Simulation summary

At the r2SCAN meta-GGA level, Cr5V3 in Cmmm shows a magnetic moment per atom of 0.24 μB/atom.

At the r2SCAN meta-GGA level, AsMgNi in Pnma shows a L* value of 69, a CIE a* of -3, a b* value of -5 and a CIELAB chroma C* of 6.

According to r2SCAN meta-GGA, CaCuS2ScSe in Cmcm has a distance to the convex hull of 33 meV atom⁻¹, a cohesive energy of the solid of 4.81 eV atom⁻¹ and a density of 4.00 g/cm^3.

According to r2SCAN+U, Ca2NbMoO6 in C2/m has a m_h* (12° from a*) of 2.3 mₑ, a hole mass along the b-axis of 5.8 mₑ and a m_h* (12° from c) of 6.3 mₑ.

According to r2SCAN+U, Sr3Fe2O5 in Immm has a m_e* (DOS) of 1.4 mₑ, a N_C (300 K) of 4.1e+19 cm^-3, an energy offset of the next same-spin conduction band of 0.96 eV, an effective mass of a hole (m*_h) of 1.9 mₑ, an effective hole mass for density of states calculations of 8.7 mₑ and a hole effective density of states (Nv) at room temperature of 6.5e+20 cm^-3.

At the r2SCAN+rVV10 level, AsTe2 in C2/m shows an average Bader volume of As of 21.4 Å3 and an average Bader volume of Te of 33.5 Å3.

According to r2SCAN meta-GGA, Ge2Ni4ScSi2Zr2 in Immm has a g(E_F) of 0.57 per eV per atom.

According to r2SCAN+U, Ba3O9W2Zn in C2 has a V/N of 13.6 A^3/atom.